DFT results

compound; case; functional; remark; result
Ga dangling bond (backed by three N) with Si in place of the Ga near the interface of SiO2 on the polar faces of GaN; 0.7 Å into the GaN from interface 1, the Ga face, (0001), of GaN against SiO2; DFT-HSE06; "one site in one model; this method missed its lab check"; isotropic Si-29 hyperfine coupling of the atom with the most spin (charge state +1) -860.0 MHz
amorphous 2:2:1 indium-gallium-zinc oxide; "O atom (bonded to 1 In, 1 Ga and 1 Zn; 3.04 Å from the defect) at interstitial H (charge +1; as a hydroxyl; nearest metals Zn at 2.4 Å, In at 2.6 Å, In at 2.7 Å, Zn at 2.8 Å and Ga at 2.9 Å)"; DFT-r2SCAN; "such values missed their lab check; a learned potential made the glass"; "quadrupole coupling C_Q of ¹⁷O 5.53 MHz; field-gradient asymmetry η 0.32"